Calculated properties

According to r2SCAN+rVV10, Ru(0001) with adsorbed O₂ and no other surface species or termination layer (coverage 0.99 per nm², intact) (remark: a lower site may have been missed; at best metastable, as a reacted form is lower in r2SCAN+rVV10) has a min. d(O–Ru), adsorbate O to surface Ru of 1.95 Å and a largest change in O-O bond length on adsorption of 0.264 Å.